TaB, slab model of the (110) surface, around 11 angstroms thick, outermost tantalum swapped out for niobium | PBE | work function Φ 4.05 eV
A7 Sb, (0001) slab, 11.0 Å thick film | LDA | work function Φ 4.56 eV; vs experiment: Sb (A7, R-3m): work function = 4.56 eV (photoelectric)
Mo, slab model of the (001) surface, approximately 8 Å thick | PBE | work function Φ 3.96 eV
L12 Ni3Mn in Pm-3m, (111) slab, 6.1 Å thick film | PBEsol | work function Φ 4.96 eV
L10 FePd in P4/mmm, (110) surface, 11.5 Å film | PBE | work function Φ 4.53 eV
α-Ti in P63/mmc, (11-20) surface, 5.8 Å film | LDA | work function Φ 2.69 eV; vs experiment: Ti (P63/mmc): work function = 4.33 eV (approximate)
Y2AlSnGe2, slab model of the (100) surface, with a thickness of about 10 Å, orientation given in the ordered crystal's own axes | r²SCAN | work function Φ 3.07 eV
HfTi4N5 in Immm, (001) surface, 15.1 Å film | PBEsol | work function Φ 3.12 eV
alpha-Zr in P63/mmc, (0001) slab, 7.8 Å thick film | r²SCAN | work function Φ 4.26 eV; vs experiment: Zr (P63/mmc): work function = 3.96 eV (photoelectric)
TiSi in Fm-3m, (110) slab, 8.9 Å thick film | PBE | work function Φ 4.20 eV
RuNi in R-3m, (11-20) slab, 9.2 Å thick film | PBE | work function Φ 4.51 eV
Ti3Sn2Sb2 in C2/m, (001) slab, 10.7 Å thick film | PBEsol | work function Φ 4.47 eV